Computed values

formula & space group & functional & result \\
\hline
trigonal K2Pb2Ti2O7 & P-3, no. 147 & DFT-r2SCAN & volumetric mass density 4.75 g/cm^3; E_compound − E_competing phases -3 meV per atom; cohesive energy 5.22 eV/atom \\
Bi10Te3 & R-3m & r2SCAN+rVV10 & thermal-conductivity-weighted median phonon mean free path at room temperature from r2SCAN BTE calculations 17.2 nm; fractional four-phonon contribution to the inverse lifetime of heat-carrying phonons at room temperature from Boltzmann transport theory at the r2SCAN level 26.6 % \\